Q: What does r²SCAN give for rhombohedral RbSmO2 (No. 166)?
A: The electrons per atom (filled shells, Rb 4p) is 5.9, the band centre from the valence band top (filled shells, Rb 4p) is -9.92 eV, the electrons per atom (filled shells, Sm 5d) is 1.3, the band centre from the valence band top (filled shells, Sm 5d) is -1.48 eV, the electrons per atom (filled shells, O 2p) is 5.0 and the band centre from the valence band top (filled shells, O 2p) is -0.93 eV.